DFT results

scandium gallium nitride (ScGa$_{2}$N$_{3}$) (Cmc2$_{1}$) by r²SCAN+D3(BJ)-ATM+SOC (remark: doubtful: it includes the strain energy of another functional's geometry) → formation energy from the elements -1.07 eV/atom
Mg$_{2}$La$_{3}$Au$_{3}$Sn intermetallic (Amm2), Zn on the Mg site, sublattice concentration 1/8 by hybrid DFT (HSE06) → electronic density of states near the Fermi level (within about 0.4 eV) 0.514 states/eV per atom
ScAgP$_{2}$Se$_{6}$ (P-31c), sheet, 3-layer stack by r²SCAN+D3(BJ) → E$_{vac}$ − E$_{VBM}$ 5.88 eV
palladium nickel germanide (Pd$_{3}$NiGe$_{4}$) (Pm), Sn on the Ge site (next to 2 Ge, 2 Ni and 4 Pd), sublattice concentration 1/16 by DFT (r2SCAN) → substitution energy 0.11 eV
ordered Ta$_{0.75}$Nb$_{0.25}$Zn (I4mm) by DFT (r2SCAN) → electronic density of states near the Fermi level (within about 0.4 eV) 0.769 states/eV per atom, mixing energy relative to TaZn and NbZn in the P4/nmm structure 0.558 meV/atom
Sn3Ge2Si7 (Cm), neutral Si vacancy (site 3 of 7), 36-atom cell, from the pure elements by DFT-PBEsol → formation enthalpy 0.10 eV
Mn3FeNi12 (Cmmm) by r²SCAN+rVV10 → electronic density of states near the Fermi level (within about 0.4 eV) 0.535 states/eV per atom, spin polarization ratio near the Fermi energy -31.70 %, maximum spin magnetic moment on a single atom 3.611 Bohr magnetons
Hf$_{3}$ZrS$_{7}$Te (P3m1), Bi on the Zr site, sublattice concentration 1/4 by rVV10 → electronic density of states near the Fermi level (within about 0.4 eV) 0.181 states/eV per atom
YZn$_{2}$Ga$_{2}$ intermetallic (P4/nmm), (100) surface plane, 4.1 Å slab by hybrid DFT (HSE06) (remark: doubtful) → work function 3.97 eV
RuCuGa$_{2}$ intermetallic (P4/mmm) by DFT-PBEsol (remark: without LO-TO splitting) → highest optical phonon frequency at Γ 249 1/cm
niobium indium sulfide (Nb$_{6}$InS$_{8}$) (P3) by DFT (r2SCAN) → electronic density of states near the Fermi level (within about 0.4 eV) 0.291 states/eV per atom, G$_{Hill}$ 63.81 GPa, E$_{VRH}$ 157.6 GPa, elastic stiffness coefficient c$_{11}$ 160.9 GPa, elastic stiffness coefficient c$_{12}$ 52.66 GPa, elastic stiffness coefficient c$_{13}$ 61.05 GPa
Ga$_{4}$PAs$_{2}$Sb (P-42m), neutral P-on-As antisite defect, supercell size: 32 atoms, reference: pure elements by MACE-MPA-0 (machine-learned potential) → formation enthalpy -0.08 eV